Task: estimate the rev-vdW-DF2 result for adsorbed Al(CH<sub>3</sub>)<sub>2</sub>Cl on RhAl(110) (mixed Al/Rh termination, Cl precoverage 5.9 nm⁻²) (surface cell area 1.01 nm²) (remark: the layer rearranges into a higher form than its reference, and a lower one may exist; an adsorbed state may be short-lived).
Answer: d<sub>min</sub>(Al–Rh), adsorbate Al to surface Rh 2.56 Å, minimum Al-Al bond length between adsorbate and surface 2.88 Å, d<sub>min</sub>(C–Rh), adsorbate C to surface Rh 2.29 Å, d<sub>min</sub>(Cl–Al), adsorbate Cl to surface Al 2.43 Å, length of the longest Al-C bond within the adsorbed species 2.15 Å and d(Al–Cl) in the adsorbate 2.31 Å

Task: estimate the binary-encounter-Bethe (BEB) theory on G0W0 levels//ωB97X-D3(BJ) result for gaseous WO2(NMe2) (name: (dimethylamido)dioxotungsten) (remark: not checked against measurements).
Answer: 70 eV total electron ionisation (EI) cross-section 15.9 Å², 100 eV total electron ionisation (EI) cross-section 15.8 Å², 200 eV total electron ionisation (EI) cross-section 13.0 Å², 500 eV total electron ionisation (EI) cross-section 7.84 Å² and 1000 eV total electron ionisation (EI) cross-section 4.81 Å²

Q: What does PBEsol on HSE06 geometries give for a Mg<sub>Hf</sub>-W<sub>Hf</sub> pair in monoclinic hafnium dioxide (charge -2, spin 1, about C1 symmetry, nucleus: Mg with 6 O at 2.03 to 2.25 Å, part of the defect, 3.16 Å from the atom with the most spin) (remark: the isotropic part lacks core polarization)?
A: The isotropic HFCC of magnesium-25 is -1.16 MHz and the ²⁵Mg axial hyperfine parameter b (A∥ = a + 2b) is -0.14 MHz.

Task: estimate the DD-PBE0 on HSE06 geometries result for a P<sub>Ge</sub>-O<sub>i</sub> pair in zinc-blende Si<sub>0.5</sub>Ge<sub>0.5</sub> (an ordered alloy, charge 0, spin 1/2, about Cs symmetry, nucleus: P with 1 O at 1.59 Å and 3 Si at 2.31 to 2.32 Å, part of the defect and with the most spin) (remark: this charge is never the stable one; probably depends on the cell's size; sensitive to the k-mesh; the isotropic part lacks core polarization).
Answer: ³¹P isotropic hyperfine interaction a<sub>iso</sub> 328 MHz and axial hyperfine parameter b of phosphorus-31 (with A∥ = a + 2b) 27.2 MHz

Task: estimate the r2SCAN+rVV10 result for Bi/K co-doped perovskite BaTiO<sub>3</sub> (1 Bi_Ba + 1 K_Ba per 8 f.u.) (most favorable arrangement found, cell and ions relaxed, space group Cm (No. 8), referred to pseudo-cubic axes a ≤ b ≤ c) (remark: not checked against measurements; functionals give different space groups; the cell is polar, so this may be a frozen ferroelectric's response; includes local shifts around the defects).
Answer: ionic dipole moment per unit volume from formal charges 35.2 μC cm⁻²

Task: estimate the LAK ΔSCF on r2SCAN geometries result for a metal with a share of the trapped electrons at an O vacancy holding one H (charge -1; with two electrons trapped on metals) in amorphous mixed oxide of indium, gallium and zinc in the atomic proportions 2:3:1 (remark: not checked against measurements; a learned potential made the glass; some sites may ionize in a larger cell; some sites aren't minima in HSE06; some sites include a lasting rearrangement of the glass; most sites are probably less stable than at charge +1).
Answer: dispersion (1 s.d.) of gallium 2p core-level shifts among the 24 such sites occupied by gallium 0.29 eV and dispersion (1 s.d.) of indium 3d core-level shifts among the 26 such sites occupied by indium 0.27 eV

Q: What does HSE06 hybrid DFT give for a Mn<sub>Ga</sub>-Vac<sub>Ga</sub> pair in GaN (gallium(III) nitride) (charge 0, spin 5/2, about Cs symmetry, nucleus: Ga with 4 N at 1.93 to 1.95 Å, 4.51 Å from the atom with the most spin, mean of 2 alike) (remark: may be spin-contaminated; the isotropic part lacks core polarization)?
A: The ⁶⁹Ga A-tensor eigenvalue of least magnitude is -19.9 MHz, the ⁶⁹Ga A-tensor eigenvalue of intermediate magnitude is -20.1 MHz and the ⁶⁹Ga A-tensor eigenvalue of largest magnitude is -20.4 MHz.

Task: estimate the HSE06 hybrid DFT result for interstitial O near the interface of Al2O3 on cation-terminated In0.5Ga0.5As(001) (0.7 Å into the In0.5Ga0.5As from interface 2, the lower cation-terminated (001) face of In0.5Ga0.5As against Al2O3, bonded to 1 As + 1 In at charge +2, bonded to 1 Al + 1 Ga + 1 In at charge -2, Fermi level at the VBM of In0.5Ga0.5As, against O2 molecules) (remark: one site in one model; not checked against measurements).
Answer: formation energy of the +2 charge state -0.22 eV, formation energy of the +1 charge state -0.75 eV and formation energy of the 0 charge state -1.20 eV

Task: estimate the HSE06 hybrid DFT result for H interstitial near the interface of a-SiO<sub>2</sub> and the (-201) face of β-phase Ga<sub>2</sub>O<sub>3</sub> (1.6 Å inside a-SiO<sub>2</sub> from interface 2, coordinated by 1 O (q = +1) or 1 Ga (q = -1)) (remark: one site in one model; one charge is only metastable; the H stays a proton, with its electrons on the stack's own atoms; its depth differs with its charge; this method missed its lab check).
Answer: defect transition energy (+1/0) measured upward from the top of the β-Ga<sub>2</sub>O<sub>3</sub> valence band 6.29 eV, transition level below conduction band of β-Ga2O3 (+1/0) -2.10 eV, E(+1/0) − E<sub>V</sub>, with E<sub>V</sub> of amorphous SiO<sub>2</sub> 6.70 eV and CTL (+1/0) depth below the a-SiO<sub>2</sub> CBM 0.77 eV

Task: estimate the GGA-PBEsol result for neodymium-doped tetragonal ZrO<sub>2</sub> (space group P42/nmc) with Nd on 6.25% of its cation sites and compensating vacancies on 1.56% of its O sites (epitaxially strained to the (111) plane of the polar phase at +2% biaxial strain, in its own lowest-energy orientation, single Zr<sub>30</sub>Nd<sub>2</sub>O<sub>63</sub> SQS) (remark: the same calculation in r2SCAN+rVV10 missed its lab check; the tetragonal cell is distorted, and is tetragonal only on average).
Answer: energy relative to the polar orthorhombic Pca2_1 film -14.1 meV per formula unit

Q: What does LAK on r2SCAN geometries give for a Zn atom (bonded to 4 O; 2.28 Å from the defect) at interstitial H (charge -1; as a hydroxyl; nearest metals Zn at 2.3 Å, Zn at 2.5 Å, Zn at 2.6 Å, Zn at 2.6 Å and Ga at 2.8 Å) in amorphous GaZnO_x (Ga/Zn = 1/1) (remark: such values missed their lab check; a learned potential made the glass; metals trap two of the electrons)?
A: The ⁶⁷Zn C_Q is -18.1 MHz.

Task: estimate the r2SCAN molecular dynamics result for one impact of a neutral 15 eV Ar atom on single-layer WSe<sub>2</sub> (along the surface normal, aimed 0.1 Å off the outermost atom (Se), line of flight 0.10 Å from Se at the top and 1.81 Å from W 1.7 Å down from the top, substrate at 0 K, at maximum projectile force) (remark: one trajectory, not a mean).
Answer: net force on the projectile 27.0 eV/Å, separation between the projectile and its nearest Se neighbour 1.75 Å, depth of the projectile relative to the highest host atom (positive below, negative above) -1.62 Å and projectile KE 2.34 eV

Q: What does r2SCAN meta-GGA give for an O atom (bonded to 1 In, 1 Ga and 1 Zn; 2.51 Å from the defect) at an O vacancy holding one H (charge -1; as H on metal; the missing O was bonded to 1 In, 1 Ga and 1 Zn; nearest metals Ga at 1.6 Å, In at 1.9 Å, Zn at 1.9 Å, Ga at 3.2 Å and In at 3.5 Å) in amorphous InGaZnO<sub>4</sub> generated with a cooling rate of 3 K/ps (remark: not checked against measurements; a learned potential made the glass; metals trap two of the electrons, and in HSE06 such forms are almost never as stable as charge +1; includes a lasting rearrangement of the glass; without the cell's charged background, about 0.2 eV higher per unit of positive charge; with the core hole its sign may differ)?
A: The initial-state O 1s core-level shift (CLS) from the mean O binding energy in the defect-free film is -0.16 eV and the ΔE<sub>B</sub>(O 1s, initial state) with respect to the same site in the defect-free cell is 0.02 eV.

Q: What does r2SCAN meta-GGA give for a Vac<sub>O</sub>-H<sub>i</sub> pair in C-type scandium(III) oxide (charge 0, C1 symmetry, local vibrational mode: the highest of 2) (remark: the H fills the vacancy)?
A: The mode kinetic energy fraction on the defect H is 0.99 and the angular deviation from ⟨110⟩ of the motion of the hydrogen atom in the defect is 14 °.

Q: What does r2SCAN meta-GGA give for N on Se's site next to a vacancy of Se in zinc-blende ZnSe [F-43m] (charge -1, Cs symmetry, local vibrational mode: the 3rd highest of 4, mainly a stretch of Zn-N) (remark: the structure may be metastable in r2SCAN)?
A: The mode kinetic energy fraction on the defect N is 0.91, the fractional contribution to the mode kinetic energy from a Zn neighbour 1.99 Å away from the N of the defect is 0.06 and the angular deviation from ⟨111⟩ of the motion of the nitrogen atom in the defect is 11 °.

Task: estimate the r2SCAN on r2SCAN+rVV10 geometries result for N-doped 2H-MoS<sub>2</sub> (P63/mmc) with 2.08% of S sites substituted (7.7×10²⁰ cm⁻³) (bulk layered structure, periodically repeated neutral impurities, r2SCAN+rVV10 lattice of the pure host, spin-orbit coupling not included) (remark: not checked against measurements).
Answer: E<sub>V</sub> − E<sub>F</sub> (undoped host with the same number of holes in jellium) 0.380 eV

Q: What does GGA-PBEsol give for the band of the O-C stretch of CH3 bonded to O (mixed with the Si-O stretch of O bonded to C and Si; 2 modes per cell) at the reacting site after the step Si-H* + SiPh(OMe)3 → Si-SiPh(OMe)2* + MeOH on 2×1-reconstructed (100) face of silicon with one hydrogen atom chemisorbed on every dimer atom (cell area 1.2 nm²) (remark: the product may have lower forms)?
A: The intensity-weighted harmonic frequency ΣI_iω_i/ΣI_i is 1085 1/cm.

Task: estimate the ωB97X-D3(BJ) result for the gas-phase protolysis Zr(OH)2F2 + H2O → Zr(OH)3F + HF.
Answer: length of the newly formed Zr–O bond in the first product 1.92 Å, Zr–O Mayer bond order in the first product (new bond) 0.91, Hirshfeld charge q(Zr) in the first product 0.92 e, new H–F bond length in the second product 0.93 Å and Mayer bond order of the new H-F bond in the second product 0.97

Q: What does PBEsol on HSE06 geometries give for a N<sub>O</sub>-N<sub>O</sub> pair in cubic yttrium(III) oxide (charge -1, spin 1/2, about C2 symmetry, nucleus: Y with 5 O at 2.25 to 2.35 Å and 1 N at 2.35 Å, 2.35 Å from the atom with the most spin, mean of 2 alike) (remark: this charge is never the stable one)?
A: The Voronoi spin population of the atom is 0.027 electrons.

Q: What does r2SCAN meta-GGA give for an O atom (bonded to 1 Ga and 3 Zn; 3.60 Å from the defect) at an O vacancy (charge 0; the missing O was bonded to 2 Ga and 1 Zn; nearest metals Zn at 1.5 Å, Ga at 1.9 Å, Ga at 2.4 Å, Zn at 3.2 Å and Zn at 3.4 Å) in amorphous GaZnO_x (Ga/Zn = 1/2) (remark: such values missed their lab check; a learned potential made the glass)?
A: The electric quadrupole coupling constant C_Q of the O-17 nucleus is 3.42 MHz and the EFG asymmetry parameter η is 0.87.

Q: What does r2SCAN on r2SCAN+rVV10 geometries give for a C atom (in C8H12Pt; bonded to 3 H and Pt; C-Pt 2.00 Å) of reacted Pt(MeCp)Me3 (split into C9H15Pt (on N and Si) and H (on N)) on bare β-Si3N4(0001) (coverage 0.67 per nm²) (remark: the surface is metastable, as it has a lower form; other products may be lower)?
A: The ground-state partial charge on C from Bader analysis is -0.13 e, the Q<sub>Bader</sub> of C (final state, incl. core-hole charge) is -0.99 e and the Bader electron gain ΔN of the adsorbate in response to core ionization (overestimates the transferred charge) is 0.23.

Task: estimate the RPBE result for a single palladium atom on the (100) face of nickel.
Answer: shortest interatomic distance to Ni at the top of the lowest hopping barrier 2.41 Å, transition-state height above the clean surface's topmost atom, for the lowest-barrier hop 1.95 Å, Bader charge at the saddle point of the lowest-barrier hop -0.16 e and size of the adatom's Hirshfeld spin moment at the activated state of the easiest hop 0.22 μB

Q: What does HSE06 on r2SCAN geometries give for an In atom (bonded to 5 O; 3.40 Å from the defect) at an O vacancy (charge +2; the missing O was bonded to 2 In and 2 Zn; nearest metals Zn at 2.1 Å, Zn at 2.3 Å, In at 2.4 Å, In at 2.4 Å and Zn at 2.8 Å) in amorphous In-Zn oxide (In:Zn = 1:2) (remark: such values missed their lab check, which had only other elements; a learned potential made the glass; includes a lasting rearrangement of the glass)?
A: The ¹¹⁵In nuclear quadrupole coupling constant (C_Q) is 146 MHz.

Q: What does r2SCAN + T-matrix and Boltzmann transport give for the H<sub>C</sub> defect in 4H-carborundum (4H, C k site, -1 charge state, off-center H, free-carrier scattering neglected, directionally averaged) (remark: this method missed its lab check on dopants that give free carriers; the defect's scattering is probably a little low; rough, as a distortion around the defect is nearly unstable)?
A: The defect concentration for a 10% reduction in lattice thermal conductivity at 300 K is 1.3e+18 cm⁻³ and the defect concentration for a 50% reduction in lattice thermal conductivity at 300 K is 2e+19 cm⁻³.

Q: What does r2SCAN meta-GGA give for SrF2 [Fm-3m] (fluorite-type structure, in tension along [110], other stresses relaxed)?
A: The strain perpendicular to both the pulling direction and [001] at 1% axial extension is -0.4 %, the strain perpendicular to both the pulling direction and [001] at 2.5% axial extension is -0.9 %, the strain perpendicular to both the pulling direction and [001] at 5% axial extension is -1.7 %, the strain perpendicular to both the pulling direction and [001] at 7.5% axial extension is -2.5 %, the strain perpendicular to both the pulling direction and [001] at 10% axial extension is -3.1 % and the strain perpendicular to both the pulling direction and [001] at 12.5% axial extension is -3.7 %.

Task: estimate the r2SCAN molecular dynamics result for the recoil ejection of In from the surface of bare bixbyite In2O3(111) (kick 25° from the outward normal at a random open azimuth to the In atom, which has 5 In-O bonds to the surface and lies 0.87 Å below the highest atom, 1.78 nm² cell at 0 K, one trajectory after a recoil of 17.47 eV).
Answer: normal kinetic energy of the In atom at 11.42 fs 13.33 eV, normal kinetic energy of the In atom at 22.16 fs 11.88 eV, normal kinetic energy of the In atom at 33.76 fs 10.39 eV, normal kinetic energy of the In atom at 46.1 fs 9.19 eV, normal kinetic energy of the In atom at 59.28 fs 7.63 eV and normal kinetic energy of the In atom at 73.63 fs 6.27 eV

Task: estimate the r2SCAN meta-GGA result for gallium and vanadium co-doped tetragonal-phase HfO<sub>2</sub> (P42/nmc), at 9.38% and 9.38% of cation sites, respectively (zero pressure, one Hf<sub>26</sub>Ga<sub>3</sub>V<sub>3</sub>O<sub>64</sub> SQS) (remark: not checked against measurements; the tetragonal cell is distorted, and is tetragonal only on average).
Answer: average high-frequency dielectric constant ε<sub>∞</sub> 4.84

Q: What does r2SCAN meta-GGA give for a Zn atom (with a share of the trapped electrons; neighbours O at 1.94, 2.01 and 2.02 Å; nearest metal Ga at 2.44 Å; 1.58 Å from the defect) at an O vacancy holding one H (charge -1; as H on metal; the missing O was bonded to 2 In and 1 Ga; nearest metals Zn at 1.6 Å, Ga at 1.7 Å, In at 2.3 Å, In at 2.5 Å and In at 3.7 Å) in amorphous mixed oxide of indium, gallium and zinc in the atomic proportions 1:2:1 (remark: such values missed their lab check; a learned potential made the glass; metals trap two of the electrons, and in HSE06 such forms are almost never as stable as charge +1; the sign means little, as η is near 1)?
A: The ⁶⁷Zn C_Q is 18.3 MHz and the EFG asymmetry parameter η is 0.89.

Q: What does r2SCAN+rVV10//rev-vdW-DF2 give for HfH(cyclo[CCHCHCHCH])Cl adsorbed on Hf/N-terminated HfN(100) (remark: the same calculation in rev-vdW-DF2 missed its lab check)?
A: The E<sub>form</sub> using solid Hf and CH<sub>4</sub>, HCl and H<sub>2</sub> gases as references is 1.07 eV.

Q: What does r2SCAN ΔSCF on r2SCAN+rVV10 geometries give for a surface O atom (bonded to Zr, and to Ta of the adsorbate; 0.3 Å above the adsorbate-free surface's top heavy atom) beside the adsorbed product of the step O-H* + TaCl5 → O-TaCl4* + HCl on hydroxylated monoclinic ZrO<sub>2</sub> (-111) facet with 4.5 μ-OH groups per nm² (surface coverage 0.75 nm⁻²) (remark: its lab check passed, but had no case like this; the product may have lower forms)?
A: The BE(O 1s) relative to E<sub>vac</sub> of the surface prior to adsorption (single-line experimental calibration) is 535.19 eV, the O 1s core-level shift with respect to the substrate line is 0.53 eV, the O 1s CLS in the initial-state approximation, relative to the substrate peak is 0.61 eV and the final-state relaxation term in BE(O 1s) − BE(substrate O 1s) is -0.08 eV.

Task: estimate the optB88-vdW//rev-vdW-DF2 result for Ti(N(CH3)2)3Cp adsorbed on N/Ti-terminated TiN(100) (remark: the same calculation in rev-vdW-DF2 missed its lab check on binding energies).
Answer: Gibbs free energy change on adsorption (harmonic) at 300 °C and 10 Pa 0.79 eV and Gibbs free energy change on adsorption (harmonic) at 400 °C and 10 Pa 1.15 eV

Task: estimate the G₀W₀@r2SCAN + r2SCAN relaxation energies result for the Rh<sub>Zr</sub> defect in ordered Hf<sub>0.5</sub>Zr<sub>0.5</sub>O<sub>2</sub> [Cmmm] (remark: less sure for a partly filled d or f shell; the host's gap may be too narrow; not converged with the cell's size; not checked against measurements).
Answer: acceptor ionization energy (0/1−) 1.98 eV and (1−/2−) thermodynamic transition level above the valence band edge 4.25 eV